DFT results

- intermediate on the aqueous Br2 oxidation pathway for the Ge-Se bond of the GeH2(OH)-SeGeH3 cluster representing GeSe, 3 further explicit waters, etchant at 1 mol/L, multistep oxidation; at this point: with the bond whole: ωB97M-V/SMD//B3LYP-D4 Ge-Se WBO (bond to leaving group) 0.80, IAO charge on the central Ge atom 0.91 e, IAO atomic charge on the departing Se atom 0.04 e